[r2SCAN+rVV10] a-Si3N4 slab terminated by NH2 (4.3 nm⁻²) and NH (4.3 nm⁻²), reaction C8H18O3P* + H2 → OctPO3H2 + H* at a full inhibitor layer of octylphosphonic acid (bound by OctPO3H2 + NH2* → PC8H18O3* + NH3; 4.3 per nm²), A = 1.16 nm² per cell (remark: one patch of a glass that a learned potential made; the slab has a lower form): d_TS(H–O) of the bond formed in the reaction = 1.27 Å, d_TS(H–Si) of the bond formed in the reaction = 1.66 Å, H-H distance at the transition state, for a bond that the reaction breaks = 0.96 Å, d_TS(O–Si) of the bond cleaved in the reaction = 2.12 Å, lower bound on the imaginary frequency of the transition state = 979 cm-1, ZPE correction to the transition-state energy, relative to the separated reactants = 0.14 eV